First-principles data

crystal, symmetry, system, functional, remark, result, experiment
ScGe, Pnma, dilute Ga solute, r2SCAN, -, ΔH_sol(Ga) -0.27 eV; solution energy of Ga at the solubility limit 0.15 eV; Ga solute misfit volume ΔV 1.3 Å3; ΔH_sol(saturation) − ΔH_sol(elemental reference) 0.42 eV, -
RhYGeO5, Pbam, -, r2SCAN, -, magnetic moment 0.0 Bohr magnetons per atom, -
LiSr2Mg2GaN4, C2/m, -, r2SCAN, -, magnetic moment 0.0 Bohr magnetons per atom, -
V13O16, I-42m, -, r2SCAN+U, -, magnetic moment 0.1 Bohr magnetons per atom, -
BiLaOS2, P2_1/m, -, r2SCAN+D4, -, magnetic moment 0.0 Bohr magnetons per atom, -
MoO3, R-3, -, r2SCAN, -, density ρ 3.81 g/cm^3; energy relative to competing phases 66 meV per atom; cohesion energy 5.54 eV atom⁻¹, "MoO3 (molybdite, Pnma): density = 4.72 g/cm³ (calculated from X-ray cell); MoO3 (rhombic, Pnma): cohesive energy = 5.5367 eV per atom (0 K)"
TiVO5H, P-1, -, r2SCAN+U+rVV10, -, V/N 9 Å³ per atom, -
Ti2Ge3Si, Pmma, -, r2SCAN, -, V/N 16 Å³ per atom, -
NaHf2Ta4Bi2, I4/mmm, (001) surface, r2SCAN, "on (001), next to Bi and Hf", H2 dissociation barrier starting from the gas-phase molecule at the r2SCAN level 1.72 eV; r2SCAN TS energy for H2 dissociation relative to the gas-phase molecule and clean surface 1.72 eV, -
Zr2AlSiTe2, P-4m2, -, r2SCAN, -, calculated bandgap energy 0.0 eV, -
LaAsO3, P2_1/m, -, HSE06, -, V/N 14 Å³ per atom, -
AlMg2O2N, I4/mmm, -, r2SCAN, -, density ρ 3.78 g/cm^3; energy relative to competing phases 132 meV per atom; cohesion energy 5.31 eV atom⁻¹, -
SnLa2O2, I4/mmm, -, r2SCAN+rVV10, -, calculated bandgap energy 0.0 eV, -
LiBa7Ca8(O2)16, P1, -, PBE0, -, density ρ 4.23 g/cm^3; energy relative to competing phases 67 meV per atom, -
Ru2LaP2, P2_1/m, interstitial He (He_i), r2SCAN, -, total magnetic moment of the cell with one extra He atom relative to the pristine cell 0.00 μ_B, -
Zr26Ba3Na6N39, P3, -, r2SCAN, -, bulk modulus 131 GPa, -